[rev-vdW-DF2//r²SCAN+rVV10] bare Mo(110), reaction MoOCl4 → MoCl4* + O* at a full inhibitor layer of acetylacetone (enol) (bound by Hacac → C5H7O2* + ½ H2; 3.3 per nm²), 1.54 nm² cell (remark: not checked against measurements; other bonds change too; the inhibitors move aside, over an unknown barrier): reaction energy to the adsorbed products, relative to the separated reactants = -0.76 eV
[r²SCAN on r²SCAN+rVV10 geometries] α-cristobalite SiO2(101) with 4.9 single silanols per nm², O atom (in Cl2HHfO2; bonded to O and Hf; accepting an H bond from O) of the adsorbed product of the step O-HfCl3* + H2O2 → O-HfCl2(OOH)* + HCl (earlier: HfCl4 binds at O-H and loses Cl as HCl), coverage 0.61 per nm² (remark: the product may have lower forms): O Bader charge (ground state) = -0.57 e